Calculated properties

MACE-MPA-0+D3(BJ) (machine-learned potential) predicts that BrF5 in #36 (at 4.5 gigapascals) (remark: doubtful: it relaxed to a cell whose proportions differ from the given one's by over 8%) has a lowest optical phonon at the zone centre (negative if imaginary) of -59.49 cm⁻¹. PBEsol gives Ni2CuSn in P63/mmc a lowest optical phonon at the zone centre (negative if imaginary) of 51.17 cm⁻¹. HSE06 gives O6Pb2RuSr in #148 a lowest optical phonon at the zone centre (negative if imaginary) of -500.2 cm⁻¹. PET-MAD-S 1.6+D3(BJ) (machine-learned potential) predicts that C2F6S in #11 (at 3 gigapascals) has a lowest optical phonon at the zone centre (negative if imaginary) of -43.14 cm⁻¹.